Q: What does PET-OMat-S (machine-learned potential) give for Re2CoZn (P4mm)?
A: The bulk modulus B_0 is 213 GPa.

Q: What does HISS+SOC give for AgAlAuGaSe4 (#82)?
A: The cell volume per atom is 24.3 A^3/atom.

Task: estimate the HSE06 result for Ti2MoVN4 (P3m1) (on the lattice of Cr2MoVN4).
Answer: theoretical bandgap 0.00 eV

Task: estimate the r2SCAN result for H6NaOsY (#216).
Answer: total (electronic + ionic) dielectric constant 11.3